First-principles data

With r2SCAN+rVV10, we obtain for the band of the Si-O stretch of OH bonded to Si (mixed with the motion of the slab's own bonds; the higher in wavenumber of 2 such; one mode per cell) at the reacting site before the step O-HfCl3* + H2O → O-HfCl2(OH)* + HCl (earlier: HfCl4 binds at O-H and loses Cl as HCl) on α-cristobalite SiO2(101) surface with 4.9 single silanol groups per nm² (lateral cell size 1.6 nm²) (remark: such values missed their lab check in r2SCAN+rVV10) a harmonic wavenumber of 988 cm-1 and a harmonic wavenumber with D in place of H of 963 cm-1.